We ran DD-PBE0 + transition-state theory with r²SCAN prefactors on Cl_O in amorphous In-Ga-Zn-O (In:Ga:Zn = 10:1:1) (site-averaged) (remark: a learned potential made the glass; not checked against measurements; a lower hop is often missed; one hop doesn't show how mobile it is) and found that its log10 k_hop for Cl relocating by its lowest-barrier hop, k in s⁻¹, q = +1, 100 °C is -8.9, its log10 k_hop for Cl relocating by its lowest-barrier hop, k in s⁻¹, q = +1, 250 °C is -2.5 and its log10 k_hop for Cl relocating by its lowest-barrier hop, k in s⁻¹, q = +1, 400 °C is 1.0.

When a C atom (bonded to H and 2 C, and to 3 Co of the surface) of intact adsorbed Pt(MeCp)Me3 on clean Co(0001) surface (adsorbed at a surface density of 1.19 × 10¹⁴ per cm²) is calculated with PBEsol ΔSCF on r²SCAN+rVV10 geometries (remark: not checked against measurements; at best metastable, as a reacted form is lower), the core-level C 1s binding-energy shift (relative to C bonded to H, 2 C and Pt in gaseous Pt(MeCp)Me3, 1.41, 1.43 and 2.33 Å from its heavy neighbours, after adding the adsorbate-free surface's work function) is 0.15 eV.

We ran r²SCAN+rVV10 on a 3-atom Mg cluster on α-cristobalite SiO2(101) with 4.9 F per nm² (lowest flat-lying form) (remark: the flat form isn't level) and found that its closest Mg···Mg contact within the cluster is 3.20 Å, its shortest bond length to surface F is 3.52 Å, its Σq_Bader over the cluster atoms is 0.15 e, its Hirshfeld-partitioned net spin moment on the supported cluster is 0.0 μB and its adhesion energy relative to the free cluster frozen in its supported geometry (positive = bound) is 0.30 eV.

We ran HISS on a Si dangling bond back-bonded to three C atoms near the interface of SiO2 on the polar (0001) and (000-1) faces of 4H-SiC (0.8 Å into the 4H-SiC from interface 1, the Si face, (0001), of 4H-SiC against SiO2, total charge 0, reaction: among the atoms of Si-H + H2S, a step that breaks Si-H and S-H and forms Si-H, Si-S and O-H) (remark: one path at one site in one model; a more direct path may be much lower; not checked against measurements) and found that its E_TS − [E(neutral passivated site) + E(H2S, gas)] is 2.50 eV.

We ran DD-PBE0 on an O vacancy holding one H in amorphous Sn-Zn oxide (Sn:Zn = 2:1) (remark: a learned potential made the glass; not checked against measurements; leaves out levels buried in the valence band; some of its traps are shallow in r2SCAN, and may ionise in a larger cell) and found that its std. dev. over sites of the occupied defect KS level, charge -1 is 0.56 eV.

When the Ge_Zr–Ge_Zr center in monoclinic ZrO2 [P21/c, no. 14] (most favourable atomic arrangement for each defect charge) is calculated with HSE06 hybrid DFT (remark: not checked against measurements), the change in charged-state formation energy at E_F = VBM, q = -2, hydrostatic ΔV/V = -1.5% is 85 meV, the change in charged-state formation energy at E_F = VBM, q = -2, hydrostatic ΔV/V = +1.5% is -59 meV, the strain-induced shift in formation energy under -2% in-plane biaxial strain on (001), q = -2, E_F = E_VBM is -42 meV, the strain-induced shift in formation energy under +2% in-plane biaxial strain on (001), q = -2, E_F = E_VBM is -50 meV, the change in defect formation energy at -1% strain under uniaxial stress along [100], charge state -2, Fermi level at the VBM is 59 meV and the change in defect formation energy at +1% strain under uniaxial stress along [100], charge state -2, Fermi level at the VBM is -58 meV.

When the gas-phase dissociative electron attachment e⁻ + NbF4(NEtMe) → NbF4 + NEtMe⁻ is calculated with PBE0-D3(BJ)//ωB97X-D3(BJ) (remark: not checked against measurements), the minimum energy thermochemically required for the reaction at 0 K is 2.48 eV.

When a Ta_HfV_S defect pair in a free-standing 1T-HfS2 monolayer is calculated with HSE06 hybrid DFT (remark: depends on the cell's size; a lower bound, as the guest's own compounds aren't counted; not checked against measurements), the formation energy of the neutral defect under Hf-rich conditions, with μ_Ta referenced to bcc Ta is 3.23 eV and the formation energy of the neutral defect under S-rich conditions, with μ_Ta referenced to bcc Ta is 0.57 eV.